{"formula": "subsurface interstitial C under the Si-terminated C54-TiSi2(111) surface", "case": "axes a < b < c, 1.5 C atoms/nm², most stable site 2.15 to 4.3 Å deep", "xc": "r2SCAN+rVV10 on rescaled rev-vdW-DF2 geometries", "remark": "the same calculation in rev-vdW-DF2 missed its lab check on pure metals; the clean surface is partly reconstructed; reference state: a host atom moved far off its site", "E_rel with respect to C_ads [eV]": 1.38}
{"formula": "interstitial carbon just below the Co/Si-terminated (100) surface of CoSi", "case": "C coverage of 1.3 atoms/nm², most favorable site at most 2.15 Å beneath the surface", "xc": "r2SCAN+rVV10 on rescaled rev-vdW-DF2 geometries", "remark": "the same calculation in rev-vdW-DF2 missed its lab check on pure metals; the slab may have a lower magnetic state", "E_rel with respect to C_ads [eV]": 0.74}